Calculated properties

Q: What does PET-OMAD-S (machine-learned potential) give for Al2GaP3 (#156)?
A: The volume per atom is 20.3 Å³/atom.

Task: estimate the PET-OMAD-S (machine-learned potential) result for V2TiB6 (#166).
Answer: incompressibility 252 GPa